Simulation summary

Compound & Symmetry & Case & Functional & Result & measured \\
\hline
Hf2Sn3S6Se4 & P3m1 & at 1 GPa & SCAN+rVV10 & hole mass (harmonic mean over directions) 0.335 m_e & - \\
GaAlSe3 & Pmm2 & - & PET-OMAD-S (machine-learned potential) & energy of formation -0.67 eV per atom & - \\
SnBa4Ge3O12 & P1 & (001) in-plane biaxial strain of +2%, no out-of-plane cell relaxation & PET-OMAD-S (machine-learned potential) & energy relative to the unstrained cell 5.342 meV/atom; mean in-plane stress, positive in tension 2.349 GPa & - \\
Pb2SrTe3 & P-3m1 & - & HSE12 & elastic Debye temperature 187.8 K & - \\
cadmoselite (cadmium selenide) & - & uniaxially strained by -2.4% along [1-100] & HSE & calculated band gap 1.47 eV & unstrained CdSe (P63mc): band gap = 1.7 eV (300 K) \\
L12 Pt3V & - & (001) biaxial strain, ε = +1% & r2SCAN-L & net moment 0.32 μB per atom & unstrained Pt3V (Cu3Au type, Pm-3m): saturation moment per atom = 0.0253 μB (atomically ordered) \\
AlFeNaH6 & P312 & - & B3LYP & calculated smallest direct gap 3.519 eV & - \\
SiO2 & Cc & +0.75% biaxial strain in the (001) plane & HSE06+BSE & binding energy of the lowest direct exciton 1.444 eV; refractive index at 589 nm with excitons 1.548 & unstrained SiO2 (tridymite, Cc): refractive index = 1.47 (at 589 nm, average over directions); unstrained SiO2 (α-quartz, P3121): exciton binding energy = 0.6 eV (single crystal, approximate, absorption edge minus first exciton peak) \\